1. NiN2H6Br2 (Imm2): a learned potential, on a structure that the potential relaxed and DFT didn't equilibrium volume V_0 from ML force field relaxation only (no DFT relaxation) 13.53 Å3/atom, MLIP formation energy (MLIP-relaxed structure, no DFT relaxation) -0.482 eV/atom, MLIP energy above competing phases (MLIP-relaxed structure, no DFT relaxation) 47 meV atom⁻¹
2. Nb2CuNaO6 (R3, No. 146): a learned potential, on a structure that the potential relaxed and DFT didn't equilibrium volume V_0 from ML force field relaxation only (no DFT relaxation) 11.39 Å3/atom, MLIP formation energy (MLIP-relaxed structure, no DFT relaxation) -2.403 eV/atom, MLIP energy above competing phases (MLIP-relaxed structure, no DFT relaxation) 51 meV atom⁻¹